Computed values

| crystal | space group | method | volume [Å³/atom] |
|---|---|---|---|
| BeAl₄B₇ | P-6m2 | DFT (r2SCAN) | 8.7 |